Simulation summary

## rock-salt NbC [Fm-3m]
DFT (PBEsol) results
resistivity of a square wire of width 8 nm at 300 K: 22.7 μΩ·cm

## Ti2AlN MAX phase
DFT (PBEsol) results
resistivity of a square wire of width 8 nm at 300 K: 30.1 μΩ·cm

## MgZr4N5 [I4/m]
DFT (PBEsol) results
resistivity of a square wire of width 8 nm at 300 K: 15.9 μΩ·cm

## Ti3GeC2 [P63/mmc]
DFT (PBEsol) results
resistivity of a square wire of width 8 nm at 300 K: 27.3 μΩ·cm

## Ti5ON4 [Immm]
DFT (PBEsol) results
resistivity of a square wire of width 8 nm at 300 K: 26.5 μΩ·cm

## HfPd5 [Cmmm]
DFT (PBEsol) results
resistivity of a square wire of width 8 nm at 300 K: 27.7 μΩ·cm

## NbCu2 [P6/mmm]
DFT (PBEsol) results
resistivity of a square wire of width 8 nm at 300 K: 4.8 μΩ·cm

## Y2BC2 [I4/mmm]
DFT (PBEsol) results
resistivity of a square wire of width 8 nm at 300 K: 21.2 μΩ·cm

## ZrNbB3 [Cmcm]
DFT (PBEsol) results
resistivity of a square wire of width 8 nm at 300 K: 28.1 μΩ·cm

## Sc6Se2S [P21/c]
DFT (PBEsol) results
resistivity of a square wire of width 8 nm at 300 K: 159.3 μΩ·cm

## Sc2TiN3 [P-3m1]
DFT (PBEsol) results
resistivity of a square wire of width 8 nm at 300 K: 30.7 μΩ·cm

## AuAl [P21/m]
DFT (PBEsol) results
resistivity of a square wire of width 8 nm at 300 K: 16.0 μΩ·cm